When the scandium aluminum nitride Sc2AlN3 [P-3m1, trigonal] is calculated with SevenNet-0 (machine-learned potential), the lowest q = 0 optical phonon frequency ν_opt (minus sign if imaginary) is 151.7 1/cm.
We ran r2SCAN+rVV10 on WMoTe4 [P-6m2] and found that its lowest q = 0 optical phonon frequency ν_opt (minus sign if imaginary) is 22.75 1/cm.